DFT results

formula	symmetry	system	theory	remark	result
AuI2Li	R3m	-	PBEsol	-	orientationally averaged effective hole mass (harmonic average) 0.199 mₑ
GaInSTe	Pmn21	uniaxial strain ∥ [100]: +1.5%	PBEsol	-	orientationally averaged effective hole mass (harmonic average) 0.378 mₑ; strain energy 0.995 meV atom⁻¹; axial stress under uniaxial loading (tensile positive) 0.869 GPa
CdSnO3 (cadmium metastannate)	R32	uniaxial strain ∥ [1-100]: +0.75%	PBEsol	doubtful	orientationally averaged effective hole mass (harmonic average) 1.637 mₑ
In2GaAl3N6	P3m1	at 10 GPa	PBE	-	orientationally averaged effective hole mass (harmonic average) 0.694 mₑ